Rb2Li2SiO4 (C2/m) by HSE -> calculated Eg (direct) 5.626 eV
Nb4Ta3 (No. 139) by HISS+SOC -> average DOS within approximately ±0.2 eV of the Fermi level 1.122 states/eV per atom